At the MACE-MPA-0 (machine-learned potential) level, Al3As4In3Sb2 in No. 156 shows a formation energy from the elements of -0.25 eV/atom.

According to SG4, Na2BaSiSe4 in I-42m has a formation energy from the elements of -1.13 eV/atom.

According to DFT (PBEsol), BiIn2Te4Y in No. 10 has a formation energy from the elements of -0.57 eV/atom.

According to PET-OMat-S (machine-learned potential), Rh2Al3 in P-3m1 has a formation energy from the elements of -0.83 eV/atom.